Calculated properties

Calculations on interstitial manganese (Mn(i)) diffusion in zinc-blende ZnTe (charge state +2, unpaired electrons: 5) with RPA+ on r²SCAN's orbitals (remark: this method missed its lab check) yield a migration barrier (in all three dimensions) of 0.57 eV.